Calculated properties

Within r2SCAN with HSE06 band edges, Pt on Si's site in alpha-Si3N4 (P31c) (on the 6c site with 4 N neighbours at a mean 1.74 Å) (remark: spin-orbit coupling matters here, and is left out; less sure for a partly filled d or f shell; an unsure finite-size correction; the host's gap may be too narrow) is found to have a transition level above valence band (-2/-3) of 4.27 eV, a transition level below conduction band (-2/-3) of 1.86 eV, a transition level above valence band (-3/-4) of 4.61 eV and a transition level below conduction band (-3/-4) of 1.52 eV.
P on the O site in baddeleyite-type HfO2 (4-coordinate O site, mean O–Hf bond length 2.20 Å, spin-only moments 1 μB (charge +4) and 0 μB (charge +3)) was studied in HISS (remark: it has rearranged away from the named sites; one charge is never the lowest (negative U); an unsure charge correction; this method missed its lab check), where its transition level above valence band (+4/+3) equals 2.24 eV and its transition level below conduction band (+4/+3) equals 4.34 eV.
tungsten-for-selenium substitution paired with a neighbouring selenium vacancy within the same selenium sublayer of free-standing 1L 2H-WSe2 was studied in r2SCAN+rVV10 (remark: such values missed their lab check), where its transition level above valence band (+2/+1) equals -0.62 eV, its transition level below conduction band (+2/+1) equals 2.32 eV, its transition level relative to the vacuum level (+2/+1) equals -5.96 eV, its transition level above valence band (+1/0) equals 0.21 eV, its transition level below conduction band (+1/0) equals 1.49 eV and its transition level relative to the vacuum level (+1/0) equals -5.14 eV.
Within G0W0@r2SCAN + r2SCAN relaxation energies, B in an interstitial position in AlAs (remark: a lower state may be missing; not converged with the cell's size; not checked against measurements) is found to have a transition level above valence band (+1/0) of 1.54 eV and a transition level above valence band (0/-1) of 1.74 eV.
Within DD-r2SCAN, the Cu–Zn complex (Cu_i–Zn_Si) in Si (minimum-energy configuration at every charge state) (remark: the spin is unsure) is found to have a transition level above valence band (+1/0) of 0.06 eV, a pressure coefficient of the transition level's height above the valence band (+1/0) of -4 meV/GPa and a pressure coefficient of the transition level's depth below the conduction band (+1/0) of -13 meV/GPa.
Cl on O's site in free-standing monolayer SnO was studied in rev-vdW-DF2 (remark: the same atoms are lower as another defect; an unsure charge correction; such values missed their lab check), where its transition level above valence band (-1/-2) equals 3.33 eV, its transition level below conduction band (-1/-2) equals -0.28 eV and its transition level relative to the vacuum level (-1/-2) equals -2.26 eV.
Ta in an interstitial position in In3AlAs4 (P-43m, #215) (ordered phase of the alloy) was studied in r2SCAN+rVV10 with HSE06 band edges (remark: a lower state may be missing; spin-orbit coupling matters here, and is left out; less sure for a partly filled d or f shell; a charge may not be stable; an unsure finite-size correction), where its transition level above valence band (+5/+4) equals 0.08 eV and its transition level below conduction band (+5/+4) equals 0.96 eV.
Interstitial Mg in ferroelectric LiNbO3 (R3c) was studied in DD-RSH-CAM (remark: a lower state may be missing; the guest may have taken a host atom's site; this method missed its lab check), where its transition level above valence band (+2/+1) equals 5.24 eV and its transition level below conduction band (+2/+1) equals 1.05 eV.
B on the Ga site in corundum-type Ga2O3 was studied in HSE06 (remark: the carriers may be the host's own; a charge may not be stable; the host's gap may be too narrow), where its transition level above valence band (+4/+3) equals 0.63 eV and its transition level below conduction band (+4/+3) equals 4.01 eV.
Within r²SCAN, interstitial O in amorphous In-Zn oxide (In:Zn = 1:3) (mean over sites) (remark: a learned potential made the glass; not checked against measurements, and a related check on crystals missed) is found to have a transition level above valence band (0/-2) of 0.53 eV.
an extra Mo atom in porous organosilicate glass (SiCOH) with two methyl groups to three Si (mean of per-cell minimum-energy sites) was studied in DD-PBE0 on r2SCAN geometries (remark: not checked against measurements; the glass is a bond-switching model), where its transition level above valence band (+2/+1) equals 4.84 eV and its transition level above valence band (+1/0) equals 6.13 eV.
Within DD-RSH-CAM, Ge on the Se site in cadmoselite (CdSe) (remark: spin-orbit coupling matters here, and is left out) is found to have a transition level above valence band (+4/+2) of 0.65 eV, a transition level below conduction band (+4/+2) of 1.45 eV, a transition level above valence band (+2/0) of 1.17 eV, a transition level below conduction band (+2/0) of 0.93 eV, a transition level above valence band (0/-1) of 1.58 eV and a transition level below conduction band (0/-1) of 0.52 eV.